Calculated properties

Crystal, Case, Functional, Bond length C-H [Å], Shortest bond length C-C [Å], Longest bond length C-C [Å], Bond length C-Zr [Å], Height above the adsorbate-free surface's top heavy atom [Å]
clean (110) surface of RuAl, "C atom (bonded to H, 2 C and Zr; one of 5 alike) of intact adsorbed ZrCp(NMe2)3, coverage = 1.00/nm2", r2SCAN+rVV10, 1.08, 1.40, 1.42, 2.68, 5.2